DFT results

crystal; case; theory; remark; theoretical E_CBM − E_VBM at 2 V/nm [eV]
CuInP2S6-type monolayer of CuGaP2S6 in its polar form; the polar form is taken with its dipole pointing up, in an applied vertical field D/ε0, positive upward, atoms held fixed; DFT (LDA); not checked against measurements; 1.609